Crystal & Symmetry & Functional & Remark & Excess enthalpy over a mechanical mixture of Pm-3m BaSnO3 and Pm-3m BaPbO3 [meV atom⁻¹] \\
\hline
Ba2SnPbO6 & Fm-3m & DFT (PBE) & doubtful: it includes the strain energy of another functional's geometry & 2.866 \\